{"compound": "KNb₃O₈", "space_group": "Cmcm", "method": "r²SCAN+rVV10", "cohesive energy [eV per atom]": 6.55}